First-principles data

Al on Si's site in Si2Se3S [Cm] was studied in r2SCAN+rVV10 with HSE06 band edges (remark: further charges may be stable), where its number of unpaired electrons (q = 0) equals 1 and its number of unpaired electrons (q = -1) equals 0.00. The (111) surface of SrYScTe4 [P2/m] (ending in Te over SrYScTe2, from the bulk band edges) was studied in HSE06, where its ionization potential equals 4.9 eV. Within r2SCAN+rVV10 with HSE06 band edges, Al substituting for Zn in Zn$_{3}$BeTe$_{4}$ [P-43m, cubic] (in the growth that favours it most) is found to have a formation energy in the +1 charge state with the Fermi level at the valence band maximum of -0.84 eV, a formation energy in the 0 charge state with the Fermi level at the valence band maximum of 1.79 eV and a formation energy in the -1 charge state with the Fermi level at the valence band maximum of 3.75 eV. Within r2SCAN, the (103) surface of ThSi2-type YSi2 [I41/amd] (ending in Si over YSi) is found to have a directionally averaged tensile surface stress of 1.2 N/m. Within r2SCAN with HSE06 band edges, Ti on Ta's site in TbTaO4 [C2/c] (remark: further charges may be stable) is found to have a FWHM at 300 K of the luminescence from electron capture by a centre of charge 0 of 0.67 eV. Within r2SCAN with HSE06 band edges, O substituting for Sb in half-Heusler ZrRhSb (remark: further charges may be stable) is found to have a number of unpaired electrons (q = 0) of 1 and a number of unpaired electrons (q = -2) of 1. the CdZnO$_{2}$ (1 1 0) surface [Pna2$_{1}$, orthorhombic] (O-terminated, with Zn beneath, from the bulk band edges) was studied in HSE06, where its ionization potential equals 6.8 eV. Within r2SCAN, the complex formed by C substituting for Al and Ga substituting for Al in alpha-Al$_{2}$O$_{3}$ [R-3c, rhombohedral] (remark: C_Al–Ga_Al(-4) has rearranged away from the named sites; the host may rearrange around C_Al–Ga_Al(-4); C_Al–Ga_Al(-4) may not be converged) is found to have a metastable E(4-/3-) - E$_{VBM}$ of 5.12 eV. The (103) surface of Na3Ca2BiO6 [Fddd] (ending in O over Na3Ca2BiO4) was studied in r2SCAN, where its E$_{surf}$ equals 0.8 J m-2. Within r2SCAN, the (103) surface of CaAu2Si2 [I4/mmm] (ending in Au over Si) is found to have an E$_{vac}$ − E$_{F}$ of 4.2 eV. the Zr$_{3}$CN$_{2}$ (10-12) surface [P-3m1, trigonal] (Zr$_{3}$CN$_{2}$-terminated, with Zr$_{3}$CN$_{2}$ beneath) was studied in r2SCAN, where its out-of-plane displacement of outer nitrogen atoms (positive away from the slab centre) equals -0.01 Å, its out-of-plane displacement of outer zirconium atoms (positive away from the slab centre) equals -0.11 Å and its out-of-plane displacement of outer carbon atoms (positive away from the slab centre) equals 0.04 Å. The (10-1) surface of CuIrF6 [P-1] (ending in half a plane of F over 2 F, CuIr, 2 F, 2 F, 2 F, CuIr, 2 F, 2 F, 2 F, CuIr, 2 F and 2 F, from the bulk band edges) was studied in HSE06, where its ionization potential equals 8.6 eV. the YCuZn (0 1 0) surface [C2/m, monoclinic] (YCuZn-terminated, with YCuZn beneath) was studied in r2SCAN, where its directionally averaged tensile surface stress equals 0.6 N/m. A neutral O-site vacancy in double perovskite Ca$_{2}$FeWO$_{6}$ (site 4e at 0.37 0.22 0.05, O-rich) was studied in r2SCAN+U, where its change in total magnetic moment equals 0.0 μB. the Ca$_{3}$Pd$_{2}$Ag (1 0 3) surface [P4/mmm, tetragonal] (Ca$_{3}$Pd$_{2}$Ag-terminated, with Ca$_{3}$Pd$_{2}$Ag beneath) was studied in r2SCAN, where its directionally averaged tensile surface stress equals 0.7 N/m. Within r2SCAN, the CoCr$_{2}$Se$_{4}$ (1 1 0) surface [C2/m, monoclinic] (Se-terminated, with Cr beneath) is found to have a height of occupied surface states above the valence-band maximum (VBM) of 0.10 eV and a directionally averaged tensile surface stress of 0.6 N/m.